DFT results

DFT-r2SCAN run on palladium gallium germanide (Pd2GaGe) [#4] finished: total magnetic moment per atom = 0.00 μ_B/atom
r2SCAN+U run on copper magnesium oxide (Cu17Mg7O24) [#25] finished: total magnetic moment per atom = 0.02 μ_B/atom